DFT results

The phosphorus–hydrogen complex (P<sub>Si</sub>–H<sub>i</sub>) in sinoite (Si<sub>2</sub>N<sub>2</sub>O) (charge +1, spin 1/2, about C1 symmetry, nucleus: N with 3 Si at 1.71 to 1.74 Å, 2.54 Å from the atom with the most spin) was studied in HSE06 (remark: this charge is never the stable one), where its nitrogen-14 hyperfine interaction tensor eigenvalue closest to zero equals 4.29 MHz, its principal component of A(¹⁴N) with the second-largest magnitude equals 4.30 MHz, its largest-magnitude principal value of the ¹⁴N hyperfine tensor equals 10.2 MHz and its core polarisation term of the ¹⁴N isotropic HFCC equals -1.68 MHz. The iron–hydrogen complex (Fe<sub>Ga</sub>–H<sub>i</sub>) in wurtzite GaN in #186 (charge +1, spin 5/2, about C3v symmetry, nucleus: N with 4 Ga at 2.01 to 2.08 Å and 1 Fe at 2.21 Å, 2.21 Å from the atom with the most spin) was studied in HSE06, where its nitrogen-14 hyperfine interaction tensor eigenvalue closest to zero equals 5.04 MHz, its principal component of A(¹⁴N) with the second-largest magnitude equals 5.04 MHz, its largest-magnitude principal value of the ¹⁴N hyperfine tensor equals 7.88 MHz and its core polarisation term of the ¹⁴N isotropic HFCC equals -1.36 MHz. The carbon–phosphorus complex (C<sub>N</sub>–P<sub>Si</sub>) in β-Si<sub>3</sub>N<sub>4</sub> (charge +1, spin 1/2, on the N site with 3 Si at a mean 1.73 Å, about Cs symmetry, nucleus: N with 3 Si at 1.73 Å, 2.88 Å from the atom with the most spin, mean of 2 alike) was studied in HSE06, where its nitrogen-14 hyperfine interaction tensor eigenvalue closest to zero equals 0.45 MHz, its principal component of A(¹⁴N) with the second-largest magnitude equals 0.48 MHz, its largest-magnitude principal value of the ¹⁴N hyperfine tensor equals 2.87 MHz and its core polarisation term of the ¹⁴N isotropic HFCC equals -0.61 MHz. An aluminum monovacancy (V<sub>Al</sub>) in wurtzite AlN in #186 (charge 0, spin 3/2, about C3v symmetry, nucleus: N with 3 Al at 1.86 to 1.88 Å, with the most spin, mean of 3 alike) was studied in HSE06, where its nitrogen-14 hyperfine interaction tensor eigenvalue closest to zero equals -0.31 MHz, its principal component of A(¹⁴N) with the second-largest magnitude equals -0.32 MHz, its largest-magnitude principal value of the ¹⁴N hyperfine tensor equals 32.1 MHz and its core polarisation term of the ¹⁴N isotropic HFCC equals -10.8 MHz. A native boron interstitial (B<sub>i</sub>) in cubic BN (charge +2, spin 1/2, about C3v symmetry, nucleus: N with 4 B at 1.54 to 1.58 Å, 3.54 Å from the atom with the most spin, mean of 3 alike) was studied in HSE06 (remark: this charge is never the stable one), where its nitrogen-14 hyperfine interaction tensor eigenvalue closest to zero equals 5.17 MHz, its principal component of A(¹⁴N) with the second-largest magnitude equals 5.22 MHz, its largest-magnitude principal value of the ¹⁴N hyperfine tensor equals 5.90 MHz and its core polarisation term of the ¹⁴N isotropic HFCC equals -0.02 MHz. Within HSE06, the aluminum–nitrogen complex (Al<sub>Si</sub>–N<sub>O</sub>) in α-quartz SiO<sub>2</sub> (charge 0, spin 1, about C1 symmetry, nucleus: N with 1 Si at 1.77 Å and 1 Al at 1.93 Å, part of the defect and with the most spin) is found to have a nitrogen-14 hyperfine interaction tensor eigenvalue closest to zero of -21.8 MHz, a principal component of A(¹⁴N) with the second-largest magnitude of 43.8 MHz, a largest-magnitude principal value of the ¹⁴N hyperfine tensor of 44.7 MHz and a core polarisation term of the ¹⁴N isotropic HFCC of -43.2 MHz.